Task: estimate the r2SCAN+rVV10 result for VSn2Se6 (space group R-3) (remark: doubtful: it includes the strain energy of another functional's geometry).
Answer: E_form -0.50 eV atom⁻¹

Task: estimate the DFT-PBEsol result for cubic YbGa (space group Pm-3m, cubic) (remark: doubtful: two programs disagree under PBEsol).
Answer: E_form -0.58 eV atom⁻¹

Q: What does DFT-HSE06 give for an atomically thin sheet of monoclinic NiBi2F8 (space group C2/m, monoclinic) (1-layer) (remark: not the ground state; doubtful: it includes the strain energy of another functional's geometry)?
A: The E_form is -2.35 eV atom⁻¹.

Q: What does r2SCAN+rVV10 give for monoclinic SrSn5Te6 (space group C2/m, monoclinic) (remark: doubtful: it includes the strain energy of another functional's geometry)?
A: The E_form is -0.54 eV atom⁻¹.

Q: What does r2SCAN+SOC give for Y2PtIn (space group P4/mmm)?
A: The E_form is -0.95 eV atom⁻¹.

Q: What does DFT (LDA) give for rhombohedral Ti8C4NO3 (space group R-3m, rhombohedral) (remark: doubtful: it includes the strain energy of another functional's geometry)?
A: The E_form is -1.90 eV atom⁻¹.

Task: estimate the DFT-r2SCAN result for tetragonal Ni3Fe (space group P4/nmm, tetragonal).
Answer: E_form -0.02 eV atom⁻¹

Task: estimate the r2SCAN+rVV10 result for monoclinic Hf2PtSe4TeS (space group Cm, monoclinic).
Answer: E_form -1.12 eV atom⁻¹

Q: What does DFT-r2SCAN give for kotulskite (palladium monotelluride) (space group P6_3/mmc, hexagonal)?
A: The E_form is -0.36 eV atom⁻¹.
Experimentally, PdTe (P63/mmc) has a formation enthalpy of -37.7 kJ/mol (kotulskite, 298.15 K).

Task: estimate the WC result for tetragonal MnFeAu8Zn6 (space group I4/mmm, tetragonal) (remark: doubtful: it includes the strain energy of another functional's geometry).
Answer: E_form -0.17 eV atom⁻¹

Q: What does PET-OMAD-S (machine-learned potential) give for monoclinic Au4Ag7Sb (space group C2/m, monoclinic)?
A: The E_form is -0.02 eV atom⁻¹.

Q: What does MS2 give for trigonal HfP2O6ClF (space group P3m1, trigonal) (remark: doubtful: it includes the strain energy of another functional's geometry)?
A: The E_form is -2.48 eV atom⁻¹.

Q: What does DFT-HSE06 give for monoclinic Sr2SbSnP (space group P2_1/m, monoclinic)?
A: The E_form is -0.87 eV atom⁻¹.

Q: What does DFT-PBEsol give for Sr3Mg3CdLa (space group I4mm)?
A: The E_form is -0.12 eV atom⁻¹.

Q: What does DFT-PBEsol give for tetragonal Pd7InGe2 (space group I4/mmm, tetragonal)?
A: The E_form is -0.51 eV atom⁻¹.

Q: What does DFT-PBEsol give for rhombohedral Li2YO6I (space group R-3, rhombohedral)?
A: The E_form is -1.86 eV atom⁻¹.

Task: estimate the DFT-PBEsol result for hexagonal Hf2NbB6 (space group P6/mmm, hexagonal).
Answer: E_form -0.98 eV atom⁻¹

Task: estimate the DFT-PBEsol result for orthorhombic ScFe2SiC (space group Cmcm, orthorhombic).
Answer: E_form -0.60 eV atom⁻¹

Task: estimate the r2SCAN+rVV10 result for tetragonal CeNi9Si2 (space group I4_1/amd, tetragonal) (remark: doubtful: it includes the strain energy of another functional's geometry).
Answer: E_form -0.45 eV atom⁻¹

Task: estimate the WC result for TaNbNi2Si2 (space group Pmn21) (remark: doubtful: it includes the strain energy of another functional's geometry).
Answer: E_form -0.75 eV atom⁻¹

Task: estimate the DFT-PBEsol result for monoclinic ordered Hg0.4Mg0.6S0.2Te0.4Se0.4 (space group Pm, monoclinic).
Answer: E_form -0.67 eV atom⁻¹

Task: estimate the DFT-PBEsol result for Hf4Zr4MoW3Ir4 (space group P-43m).
Answer: E_form -0.45 eV atom⁻¹

Task: estimate the optPBE-vdW result for Rb2WF4Cl2 (space group C2/m) (remark: doubtful: it includes the strain energy of another functional's geometry).
Answer: E_form -2.35 eV atom⁻¹

Q: What does DFT-HSE06 give for orthorhombic Ru2Sn3Pb (space group Fmm2, orthorhombic)?
A: The E_form is -0.09 eV atom⁻¹.

Q: What does r2SCAN+rVV10 give for CaCu3Si4O12 (space group Im-3)?
A: The E_form is -2.31 eV atom⁻¹.

Q: What does DFT-r2SCAN give for orthorhombic WSSe (space group Pnma, orthorhombic) (remark: doubtful: it includes the strain energy of another functional's geometry)?
A: The E_form is -0.77 eV atom⁻¹.

Q: What does PET-OMat-S (machine-learned potential) give for trigonal HfWN (space group P3m1, trigonal)?
A: The E_form is -0.71 eV atom⁻¹.

Q: What does DFT-r2SCAN give for CaLaNi4Ge2 (space group P-6m2)?
A: The E_form is -0.50 eV atom⁻¹.

Q: What does optB88-vdW give for monoclinic ordered Cd0.75Zn0.25Te0.75Se0.25 (space group Cm, monoclinic) (remark: doubtful: it includes the strain energy of another functional's geometry)?
A: The E_form is -0.45 eV atom⁻¹.

Task: estimate the DFT-r2SCAN result for Sr2BaCa3N2Sb2 (space group Fmmm).
Answer: E_form -1.15 eV atom⁻¹

Q: What does DFT-r2SCAN give for BaRh2In (space group P63/mmc)?
A: The E_form is -0.40 eV atom⁻¹.

Q: What does DFT-r2SCAN give for orthorhombic CDA?
A: The E_form is -1.49 eV atom⁻¹.